DFT results

Q: What does PBE+D3 give for the (11-20) surface of InAlN2 [P3m1] (5.0 Å film)?
A: The theoretical VBM–CBM gap is 0.67 eV.
In the lab, Al0.5In0.5N (alloy, wurtzite, P63mc) shows an optical gap of 2.56 eV (film, sputtered on sapphire, degenerate n-type 10^20-10^21 cm-3, Burstein-Moss shifted).

Q: What does PBE give for P at the O position (3-fold site) in monoclinic Ag4 O4 Pb1 Sr1 [C2] (1 out of 12)?
A: The theoretical largest spacing between adjacent energy levels near the Fermi level is 0.814 eV and the theoretical electronic gap between occupied and empty levels is 0.226 eV.

Task: estimate the WC result for trigonal C3 Ta2 Zr1 (10-10) [P-3m1] (t_film = 11.1 Å).
Answer: work function Φ 4.47 eV

Task: estimate the PBE result for tetragonal I3 Li1 O8 [P-4].
Answer: formation energy from the elements -0.56 eV/atom

Q: What does r2SCAN give for Ga at the Sn position in rhombohedral ordered Sn0.25Si0.75 [R3m] (1 out of 7)?
A: The a is 4.002 Å, the length of lattice vector c is 19.92 Å, the average nearest-neighbor distance at the 4-coordinate dopant site is 2.391 Å and the per-atom volume change ΔV/V_0 is -1.927 %.

Task: estimate the PBE result for hexagonal Si3 Ti3 V1 W1 [P6_322].
Answer: formation energy from the elements -0.67 eV/atom

Task: estimate the PBE+D4 result for a two-dimensional crystal of rhombohedral Tl2O (thallium(I) oxide) [R-3m] (1L nanosheet).
Answer: theoretical VBM–CBM gap 0.89 eV

Task: estimate the r2SCAN result for N at the O position in t-zirconia (1 out of 16).
Answer: total spin moment per cell 1 Bohr magnetons and highest spin moment of any atom 0.564 Bohr magnetons

Q: What does PW91 give for neutral interstitial P in monoclinic ordered AlP0.5As0.5 [Cm] (36-atom host supercell, chemical potentials taken from the elemental phases) (remark: doubtful: it includes the strain energy of another functional's geometry)?
A: The E_f is 3.50 eV.

Q: What does PBE give for Te substituting for Bi in InGa2As2Bi [P3m1] (1 in 4)?
A: The a is 4.301 Å, the length of lattice vector c is 10.82 Å, the average nearest-neighbor distance at the 4-coordinate dopant site is 2.864 Å and the per-atom volume change ΔV/V_0 is 0.240 %.

Task: estimate the PBE result for a (100)-oriented surface of low cristobalite (silica) (t_film = 5.1 Å).
Answer: mean distance to the closest neighbouring atom 1.637 Å, film thickness t from the outermost nuclear positions 2.132 Å and shortest interatomic distance d_min 1.623 Å

Q: What does rev-vdW-DF2 give for C at the N position (site 3 of 4) in tetragonal Hf8 N5 [P-4m2] (1 out of 10) (remark: doubtful: it includes the strain energy of another functional's geometry)?
A: The energy of substitution is 1.75 eV.

Q: What does LDA give for a neutral C interstitial in fcc copper (27-site supercell)?
A: The D(E) averaged from about 0.4 eV below to about 0.4 eV above E_F is 0.311 states/eV per atom.

Q: What does PBEsol give for hexagonal Ba1 Tl2 (10-10) [P6_3/mmc] (t_film = 18.2 Å)?
A: The surface energy per unit area is 0.84 J/m².

Task: estimate the PBEsol result for CuPt-ordered In0.5Ga0.5Sb (11-20) [R3m] (t_film = 4.5 Å).
Answer: conduction band minimum below the vacuum level 3.83 eV

Q: What does PBEsol give for orthorhombic ZrSe2 (zirconium diselenide) [Pca2_1]?
A: The formation energy from the elements is -1.24 eV/atom.

Q: What does LDA give for P at the As position in tetragonal As1 Bi1 Ca4 [I4mm] (1 out of 5) (remark: doubtful: it includes the strain energy of another functional's geometry)?
A: The energy of substitution is 0.29 eV.

Task: estimate the r²SCAN+rVV10 result for a two-dimensional crystal of monoclinic ordered In0.75Ga0.25Te [Pm] (2 monolayers) (remark: doubtful).
Answer: E_vac − E_VBM 5.34 eV

Q: What does LDA+SOC give for a two-dimensional crystal of rhombohedral ordered GaTe0.5S0.5 [R3m] (1L nanosheet)?
A: The theoretical min. direct gap is 0.537 eV.

Q: What does PET-MAD-S 1.6 (machine-learned potential) give for orthorhombic Ge1 Sc2 Se2 Te2 [Imm2]?
A: The volume is 26.8 Å³/atom.

Q: What does WC give for rhombohedral In3 O6 Sc1 [R3]?
A: The formation energy from the elements is -2.12 eV/atom.

Task: estimate the HSE06 result for SnPtSSe3 [Pm] (remark: doubtful: the step to a band edge, which was taken from another method's bands, may not hold here).
Answer: theoretical VBM–CBM gap 0.41 eV

Task: estimate the LDA result for CuPt-ordered GaP0.5As0.5 (11-20) [R3m] (t_film = 7.8 Å).
Answer: conduction band minimum below the vacuum level 4.23 eV

Q: What does PBEsol give for trigonal C2 Si1 Ti1 (11-20) [P3m1] (t_film = 4.9 Å)?
A: The mean distance to the closest neighbouring atom is 1.867 Å, the film thickness t from the outermost nuclear positions is 3.474 Å and the shortest interatomic distance d_min is 1.795 Å.